Task: estimate the result of a mean-field microkinetic model on optB88-vdW//rev-vdW-DF2 (worse than guessing on published processes) for iridium thermal ALD on an Ir(211) substrate with [Ir(Cp)(cod)] as precursor and O3 and H2 as first and second co-reactants (doses: 10 Pa for 2 s then 100 Pa for 10 s then 100 Pa for 10 s, with 5 s purges, cod: 1,5-cyclooctadiene) (remark: this model missed its lab check; every site acts as a step edge in the model; the precursor already loosens a ligand as it lands; the model has no sink for the precursor's carbon, so any that stays limits growth; self-limited growth).
Answer: net Ir growth per cycle (200 °C) 1.2 atoms/nm² and net Ir growth per cycle (300 °C) 2.0 atoms/nm²